Within PET-OMat-S (machine-learned potential), MgHgSe₂ in P3m1, #156 is found to have a lowest zone-center optical phonon frequency (negative if imaginary) of 36.61 cm-1.